Q: What does PBEsol ΔSCF on r2SCAN+rVV10 geometries give for an N atom (bonded to 2 C and Hf, and to Hf of the surface; N-C 1.46 to 1.48 Å, N-Hf 2.34 Å, N-surface Hf 2.38 Å) of intact adsorbed HfCp(NMe2)3 on clean m-HfO2(-111) (surface concentration Γ = 0.76 nm⁻²) (remark: not checked against measurements)?
A: The N 1s CLS referenced to N bonded to 2 C and Hf in free CpHf(NMe2)3, average of 3 like atoms is 0.34 eV.

Task: estimate the PBEsol ΔSCF on r2SCAN+rVV10 geometries result for an N atom (bonded to 2 C and Ta; one of 3 alike) of intact adsorbed Ta(NMe2)5 on bare amorphous InGaZnO4 (coverage 0.86 per nm²) (remark: not checked against measurements; one small patch, and a learned potential made the glass; partly dissociated, with a bond stretched by over 18%; at best metastable, as a reacted form is lower; a bond of the surface opens).
Answer: nitrogen 1s core-level binding-energy shift relative to N bonded to 2 C and Ta in gaseous Ta[N(CH3)2]5, mean of 5 atoms of this kind 0.58 eV

Task: estimate the r2SCAN ΔSCF on r2SCAN+rVV10 geometries result for an N atom (in C9H17N2Zr; bonded to 2 C and Zr; one of 2 alike) of reacted ZrCp(NMe2)3 (split into C9H17FN2Zr (with F from the slab, on F) and C2H6N (on Si)) on F/Si(100)-(2×1) (1 ML, one F per dimer atom) (surface concentration Γ = 0.85 nm⁻²) (remark: not checked against measurements; other products may be lower).
Answer: N 1s core-level binding-energy shift relative to N bonded to 2 C and Zr in gaseous ZrCp(NMe2)3, averaged over 3 such atoms 0.40 eV, initial-state part of the N 1s shift (relative to N bonded to 2 C and Zr in gaseous ZrCp(NMe2)3, a mean over 3 such atoms) 1.30 eV and final-state (screening) part of the N 1s shift (relative to N bonded to 2 C and Zr in gaseous ZrCp(NMe2)3, a mean over 3 such atoms) -0.90 eV

Task: estimate the r2SCAN ΔSCF on HSE06 geometries result for an N atom (bonded to 4 Si at 1.75 to 1.93 Å; 2.1 Å from the defect's centre; 4.2 Å into the amorphous Si3N4 from the interface at the N face (000-1) of Al0.25Ga0.75N) at an N vacancy (charge +1; 4.0 Å into the amorphous Si3N4 from the interface at the N face (000-1) of Al0.25Ga0.75N) in a stack of Si3N4 on the polar faces of Al0.25Ga0.75N (remark: atoms' shifts narrowly missed their lab check; one small model of the interface; includes this model's interface dipole).
Answer: N 1s core-level shift relative to the mean binding energy inside defect-free Al0.25Ga0.75N 1.74 eV

Task: estimate the HSE06 ΔSCF on r2SCAN geometries result for the Mg-Hf pair (Mg_Si–Hf_Si) in beta-silicon nitride (charge -2, atom: N with 1 Si at 1.62 Å, 1 Hf at 1.89 Å and 1 Mg at 1.93 Å, 1.9 Å from the defect) (remark: such values missed their lab check).
Answer: N 1s XPS chemical shift vs. the equivalent site in the defect-free crystal -3.29 eV and N 1s core-level binding energy shift relative to the average over N sites in the perfect crystal -3.59 eV

Q: What does HSE06 ΔSCF on r2SCAN geometries give for the Sn-In pair (Sn_Ga–In_Ga) in wurtzite gallium(III) nitride in P6_3mc (charge +1, atom: N with 2 Ga at 1.94 to 1.95 Å, 1 Sn at 2.04 Å and 1 In at 2.13 Å, 2.0 Å from the defect) (remark: such values missed their lab check)?
A: The N 1s core-level binding energy shift from the defect-free crystal is 0.61 eV.

Task: estimate the r2SCAN ΔSCF on HSE06 geometries result for an N atom (bonded to 1 H at 1.02 Å and 2 Si at 1.69 to 1.72 Å; 2.8 Å from the defect's centre; 2.8 Å into the amorphous Si3N4 from the interface at the Ga face (0001) of GaN) at an N dangling bond (backed by two Si and one Ga) (charge -1; 1.1 Å into the amorphous Si3N4 from the interface at the Ga face (0001) of GaN) in a stack of Si3N4/GaN stack with interfaces on the polar GaN faces (remark: atoms' shifts narrowly missed their lab check; one small model of the interface; includes this model's interface dipole).
Answer: N 1s core-level shift relative to the mean binding energy inside defect-free GaN -0.24 eV

Q: What does r2SCAN ΔSCF on r2SCAN+rVV10 geometries give for an N atom (in C8H22HfN3; bonded to 2 C and Hf; one of 2 alike) of the adsorbed product of the step O-Hf(NEt2)3* + NH3 → O-Hf(NH2)(NEt2)2* + HNEt2 (earlier: Hf(NEt2)4 binds at O-H and loses NEt2 as HNEt2) on α-cristobalite SiO2(101) with 4.9 Q³ silanols/nm² (surface concentration Γ = 0.61 nm⁻²) (remark: not checked against measurements; the product may have lower forms)?
A: The N 1s XPS chemical shift relative to N bonded to 2 C and Hf in gaseous TDEAH, Hf(NEt2)4 is 0.15 eV and the initial-state part of the N 1s shift (relative to N bonded to 2 C and Hf in gaseous Hf(NEt2)4) is 0.57 eV.